2H-MoS2 [P63/mmc], F on S's site next to N on S's site, 2H polytype, at the measured lattice, charge 0 | r²SCAN (remark: such values missed their lab check, which had only other elements) | initial-state contribution to the Mo 3d XPS binding-energy shift from the pristine crystal, averaged over 3 atoms 1.8 Å from the defect centre: 0.35 eV | initial-state contribution to the S 2p XPS binding-energy shift from the pristine crystal, averaged over 6 atoms 3.4 Å from the defect centre: 0.02 eV | initial-state contribution to the S 2p XPS binding-energy shift from the pristine crystal, averaged over 6 atoms 3.6 Å from the defect centre: 0.07 eV